* monoclinic Hf2SiGeTe8 (Cm, no. 8): PET-MAD-S 1.6 (machine-learned potential) (remark: doubtful: it includes the strain energy of another functional's geometry) HfGeTe4–HfSiTe4 mixing energy (Cmc21 endmembers as reference) 1.003 meV per atom